Crystal & Space group & Method & Result & lab value \\
\hline
rock-salt FNa & - & HSEsol & calculated energy band gap 8.57 eV & band gap 11.6 eV (NaCl structure) \\
Ca3NP & Pm-3m & DFT (PBEsol) & conduction-band effective mass 0.27 m_0 & - \\